DFT results

When manganese-doped ZrO2 in the polar Pca2_1 phase, Mn on 3.12% of cation sites with compensating V_O on 1.56% of O sites (relaxed lattice parameters and positions (zero stress), one Zr31MnO63 SQS, no configurational averaging) is calculated with DFT (r2SCAN), the direction-averaged clamped-strain static permittivity is 25.7, the εaa(0) at fixed strain, a being the long axis is 21.7, the static dielectric tensor component ε22 at constant strain is 27.3 and the static relative permittivity εr along the polar c-axis at constant strain is 28.1. We ran DD-PBE0 on (O2)_i in a-InZnO (In:Zn = 1:1) (averaged over sites neighbouring voids) (remark: a learned potential made the glass; not checked against measurements, and a related check on crystals missed) and found that its (0/2-) thermodynamic transition level below the conduction band edge is 0.75 eV and its (-/2-) thermodynamic transition level below the conduction band edge is 0.57 eV. When an erbium dopant on a germanium site in rhombohedral germanium monotelluride is calculated with DD-RSH-CAM (remark: a further charge may be stable; this method missed its lab check), the highest thermodynamically stable charge state is 1 e and the lowest stable defect charge state is 0.00 e. We ran rev-vdW-DF2//r2SCAN+rVV10 on an inhibitor layer of (tert-butyl)(dimethylamino)dimethylsilane (bound by SiMe2(tBu)(NMe2) + H* → SiC6H15* + C2H7N) on amorphous SiO2 with 4.1 OH per nm² (1.45 nm² cell) (remark: r2SCAN+rVV10 missed its lab check on layers' densities and losses; one patch of a glass that a learned potential made; the slab has a lower form) and found that its reaction energy per added molecule from 0 to 0.7 per nm² is -1.12 eV, its reaction energy per added molecule from 0.7 to 1.4 per nm² is -0.93 eV, its reaction energy per added molecule from 1.4 to 2.1 per nm² is -0.61 eV and its reaction energy per added molecule from 2.1 to 2.8 per nm² is 0.12 eV. We ran CCSD(T)//ωB97X-D3(BJ) on the gas-phase dissociative electron attachment e⁻ + AsH2(SiMe3) → AsH(SiMe3) + H⁻ (remark: not checked against measurements) and found that its thermochemical threshold at 0 K is 2.39 eV. We ran r2SCAN + transition-state theory with a kT/h prefactor on regular Hf-O bonding site near the all-amorphous interface of HfO2 on In2O3 (2.0 Å into the amorphous HfO2 from interface 1, total charge 0, reaction: among the atoms of Hf-O + HF, a step that breaks O-H and forms O-H) (remark: one path at one site in one model; a more direct path may be much lower; not checked against measurements) and found that its log10 of the zero-point-energy-corrected forward reaction frequency in Hz (s⁻¹) at 125 °C is 4.2, its log10 of the zero-point-energy-corrected forward reaction frequency in Hz (s⁻¹) at 400 °C is 8.0, its log10 of the ZPE-corrected reverse rate constant in s⁻¹ at 125 °C is 10.5 and its log10 of the ZPE-corrected reverse rate constant in s⁻¹ at 400 °C is 11.7. We ran B3LYP-D4/C-PCM on the first transition state in the aqueous cleavage of the Si-O bond of Si(OH)2-O in the ring Si(OH)2O(SiH2O)2 (a cluster model of strained SiO2) by F⁻ (3 further explicit waters, etchant at 1 mol/L, associative path; at this point: Si-F forms) and found that its Si-O bond distance (bond to the leaving group) is 1.647 angstrom, its abs(ν_imag) is 151 cm^-1, its d(Si–F) of the forming bond is 2.239 angstrom and its angle θ between the incipient bond and the bond to the leaving group (LG) is 81 deg. When the gas-phase dissociation TiCpH → TiH + Cp is calculated with ωB97M-V//ωB97X-D3(BJ) (remark: not checked against measurements), the D_0 is 4.37 eV. We ran RPBE//rev-vdW-DF2 on AlH2Cp adsorbed on Al/Co-terminated CoAl(110) (remark: the same calculation in rev-vdW-DF2 missed its lab check on binding energies) and found that its harmonic ΔG_ads at 200 °C, 10 Pa is -0.83 eV, its harmonic ΔG_ads at 300 °C, 10 Pa is -0.52 eV and its harmonic ΔG_ads at 400 °C, 10 Pa is -0.22 eV. We ran rev-vdW-DF2 on a layer of adsorbed H atoms on Mo/Si-terminated tetragonal MoSi2(110) (A = 1.25 nm²) and found that its φ (coverage 8.0 nm⁻²) is 5.41 eV, its average QTAIM (Bader) charge per adsorbate at 8.0 nm⁻² is -0.35 e, its φ (coverage 11.2 nm⁻²) is 4.95 eV, its average QTAIM (Bader) charge per adsorbate at 11.2 nm⁻² is -0.38 e, its φ (coverage 13.6 nm⁻²) is 4.68 eV and its average QTAIM (Bader) charge per adsorbate at 13.6 nm⁻² is -0.40 e. When polar orthorhombic (space group No. 29) HfO2 with Sn on 6.25% of cation sites and uncompensated V_O on 3.12% of the O sublattice (zero pressure, single Hf30Sn2O62 SQS realization, uniform (no nucleation or domain walls) switching via Pbcm with through-plane O displacement past the cations) is calculated with DFT (PBEsol) (remark: the same calculation in r2SCAN+rVV10 missed its lab check; real films switch at far lower fields), the Ec (intrinsic, max. path slope, forward) is 16.9 MV/cm and the ideal coercive field from the steepest point of the switching energy profile, backward is 17.0 MV/cm. When a C atom (bonded to 3 H and C) of intact adsorbed BuSH on bare Mo(110) (coverage 0.89 per nm²) is calculated with PBEsol ΔSCF on r2SCAN+rVV10 geometries (remark: not checked against measurements; at best metastable, as a reacted form is lower; the hole is probably overscreened in this small cell), the core-level C 1s binding-energy shift (relative to C bonded to 3 H and C in gaseous BuSH, after adding the adsorbate-free surface's work function) is -0.97 eV. We ran HSE06-D3(BJ)//r2SCAN+rVV10 on an inhibitor layer of (dimethylamino)trimethylsilane (bound by SiMe3(NMe2) + H* → SiC3H9* + C2H7N) on (0001) surface of β-Si3N4 with 6.0 OH and 6.0 NH groups per square nanometre (supercell area of 1.50 nm²) (remark: r2SCAN+rVV10 missed its lab check on layers' densities and losses; the slab has a lower form) and found that its reaction energy per added molecule from 0 to 0.7 per nm² is -1.11 eV, its reaction energy per added molecule from 0.7 to 1.3 per nm² is -1.15 eV, its reaction energy per added molecule from 1.3 to 2 per nm² is -1.15 eV and its reaction energy per added molecule from 2 to 2.7 per nm² is -0.16 eV. When the dissociative attachment process e + WH2Cl → H⁻ + WHCl in the gas phase is calculated with r2SCAN-D4//ωB97X-D3(BJ) (remark: not checked against measurements), the thermochemical threshold at 0 K is 2.27 eV. We ran r2SCAN+rVV10 on the etch step (*Ge)SiCl3 + Cl2(g) → *GeCl + SiCl4(g) (Cl2 breaking the last Si-Ge back bond; once the site has reacted with 2 Cl2; Ge in place of three of the site's Si neighbours) on Si(100)-(2×1), with one Cl on each dimer atom (1.18 nm² cell) (remark: includes the strain of a crowded layer) and found that its product-state length of the new Ge-Cl bond is 2.24 angstrom. We ran ωB97X-D3(BJ) on gaseous [(AlF3)2]⁻ (doublet, rearranged, anion of: aluminium trifluoride dimer) and found that its lowest Hirshfeld atomic spin density among the F atoms is 0.00 and its maximum Hirshfeld net spin (α − β) at any one fluorine centre is 0.05. We ran PBE0-D3(BJ) on gaseous Mo(OEt)6 and found that its smallest Mo-O interatomic distance, central atom to ligand is 1.888 angstrom, its longest center-to-ligand Mo-O distance is 1.899 angstrom, its IAO charge on the central Mo is 1.89 e and its QTAIM charge on the central Mo is 2.90 e. We ran harmonic transition-state theory on RPBE//rev-vdW-DF2 on CH2C(O)CHCC(CC)CC* → CH2C(O)CHCC(C)CC* + C* on Ru(10-11) and found that its decadic logarithm of the forward rate coefficient in s⁻¹ at 200 °C is 3.9, its decadic logarithm of the forward rate coefficient in s⁻¹ at 300 °C is 5.5, its decadic logarithm of the forward rate coefficient in s⁻¹ at 400 °C is 6.6 and its log10(k_rev/s⁻¹) at 300 °C, per site at unit coverages is -1.1. We ran RPBE on coherently strained Os on Pd(111) (remark: the same calculation in r2SCAN+rVV10 missed its lab check on wetting; the slab's magnetism may be an artefact) and found that its ΔEf (ML 1) per atom vs. unstrained bulk metal, negative for wetting is 1.17 eV, its formation energy per atom of monolayer 2 relative to the unstrained bulk metal is -0.31 eV, its surface energy change Δγ at 1 ML, with the film metal referenced to its bulk is 2.74 J/m2, its cohesive energy per atom of the first monolayer on the substrate, including film–substrate bonding, vs. free atoms (positive = bound) is 6.42 eV and its energy per film atom to move the first monolayer from on top of the substrate to just below its top layer is -0.67 eV. We ran PBE0-D3(BJ)/SMD//B3LYP-D4 on the aqueous cleavage of the Si-N bond of Si(OH)3-NHSiH3 (a cluster model of silicon nitride) by F⁻ (3 further explicit waters, etchant at 1 mol/L, associative path) (remark: this method missed its lab check; in ωB97M-V/SMD it lies below a neighboring minimum, so is no barrier from that side) and found that its Gibbs free energy change at 25 °C from the isolated reactants to the third transition state (transfer of hydrogen) is 57.9 kJ/mol. When Si lattice sites left vacant at random in ScSi (scandium monosilicide) (No. 63) (6.2 defects per 100 lattice sites, i.e. 12% of the Si sublattice) is calculated with DFT (PBEsol), the closest Si···Si contact is 2.38 angstrom, the smallest separation between any silicon atom and its nearest scandium neighbour is 2.67 angstrom and the closest Sc···Sc contact is 3.22 angstrom. When one Y atom on free-standing monolayer 1H-MoS2 with a 21.8° tilt boundary of pentagons and heptagons, with S-S bonds is calculated with rev-vdW-DF2 on r2SCAN+rVV10 geometries (remark: the same calculation in r2SCAN+rVV10 missed its lab check), the Eb at the lowest-energy site, relative to the free atom (positive = bound) is 5.69 eV, the energy of the transition state for crossing the sheet, with the free atom as zero is -4.57 eV, the energy at the global minimum site vs. adatom on the pristine sheet is -3.16 eV and the transition-state energy of through-layer migration, adatom on the pristine layer as reference is -2.03 eV. We ran r2SCAN molecular dynamics on the recoil ejection of Cl from the surface of (100) surface of TiN, initially bare, with 2.8 chlorine atoms added per square nanometer (Cl knocked outward at 0° to the surface normal, no atom higher, 1 Cl-Ti bond to the substrate, 0.71 nm² supercell at 0 K) (remark: not checked against measurements; the fragment may still share charge with the slab where its flight was stopped) and found that its minimum recoil kinetic energy needed to escape the surface is 4.21 eV and its threshold recoil energy divided by the unrelaxed removal energy is 0.97. When gaseous ZrF(OH) (name: fluoro(hydroxo)zirconium) is calculated with B2GP-PLYP-D3(BJ)//ωB97X-D3(BJ) (remark: not checked against measurements; a ground state's spin is unsure), the IE_ad is 6.66 eV, the vertical electron affinity is 0.73 eV and the adiabatic electron affinity (AEA) is 0.83 eV.